Computed values

Formula	Space group	Case	Method	V/N [Å^3/atom]
Co0.25Zn0.75PtF6	No. 148	random mixed crystal	r2SCAN+U	12.3
Y2GeBr2	No. 166	-	r2SCAN+rVV10	28.7
Sc4PdAg3	No. 123	-	r²SCAN	19.4
GeVO2	No. 12	-	r2SCAN+U	12.1